Ge on C's site in 4H-SiC (P63mc) (4H polytype, hexagonal (h) C site, charge +2, 2 unpaired electrons) was studied in HSE06 (partly with r2SCAN force constants) + T-matrix (remark: not checked against measurements; the defect's scattering is probably a little low; a weak resonance can come from the cell's size; leaves out scattering by the defect's spin or reorientation; rough, as its electronic state depends on the k-points; the force constants are rough), where its resonant phonon-scattering frequency equals 2.1 THz.